First-principles data

K2NiF4-type Ca2SiO4, +2.4% uniaxial strain along [110]; DFT (PBEsol); lowest ω_opt(Γ) (< 0 if imaginary): 173.0 1/cm; orientationally averaged electronic relative permittivity ε_r,∞: 3.799; polarization-averaged long-wavelength refractive index: 1.949; vs experimental value: unstrained Ca2SiO4 (β (larnite), P21/c): refractive index 1.715 (at 589 nm)